Computed values

formula  symmetry  case  method  remark  result
In3GaSe4  Cm  -  MACE-MPA-0+D3(BJ) (machine-learned potential)  -  average volume per atom 28.9 Å³/atom
ZrTa2AlC2  P63/mmc  neutral H interstitial, 48-atom cell, from the pure elements  GGA-PBEsol  -  E_form 0.08 eV
rhombohedral YBi3C6N12  R3  -  HSE  -  ρ 4.123 g cm⁻³; mean nearest-neighbour distance 1.426 Å; a-axis length 6.725 Å; lattice parameter c 29.49 Å; average distance from Y to its 6 nearest neighbors 2.362 Å; average distance from Bi to its 6 nearest neighbors 2.446 Å
tetragonal BaPdSn3  I4mm  neutral native Pd interstitial, 25-atom cell, chemical potentials of the pure elements  BEEF-vdW  doubtful: it includes the strain energy of another functional's geometry  E_form 0.08 eV
AsO2  -  substitutional P impurity at the O site (site 1 of 3) in a sheet, site fraction 1/16  r²SCAN  doubtful  ionisation energy 7.66 eV
MgMoN2  P63/mmc  Na substituting for Mo, 1 in 8  MACE-MPA-0 (machine-learned potential)  -  ΔE_sub 3.56 eV
tetragonal MgRu2Sn2  P4/mbm  (100) face, 3.7 Å thin film  PBEsol+DMFT  -  largest long-lived d-shell local moment in the paramagnetic state 0.376 Bohr magnetons; maximum short-time (τ = 0) d-shell moment 1.567 Bohr magnetons; quasiparticle mass enhancement 1.356
rhombohedral Mo2Co2Ni3Si8  R3m  substitutional Ge impurity at the Si site (site 6 of 8), site fraction 1/24  optB88-vdW  -  electronic density of states near the Fermi level (within about 0.4 eV) 0.456 states/eV per atom
CdZnSeTe  I212121  neutral Te-on-Zn antisite, 32-atom cell  r²SCAN  -  average outward displacement of the defect's nearest neighbors 0.303 Å; greatest distance moved by any host atom 0.714 Å
monoclinic Ta6SbAs8P3  Cm  middle impurity pair  GGA-PBEsol  -  electronic density of states near the Fermi level (within about 0.4 eV) 0.157 states/eV per atom
Bi2Ti2O7  C2/m  (110) surface, 11.2 Å film  HSE  -  ionisation energy 6.89 eV
NiAs-type TiSe  P63/mmc  substitutional Mg impurity at the Ti site, site fraction 1/18  PET-OMat-S (machine-learned potential)  -  ΔE_sub 0.61 eV